Simulation summary

ordered Ba0.5Sr0.5TcO3 (#123)
functional: DFT-HSE06
E_form: -2.27 eV/atom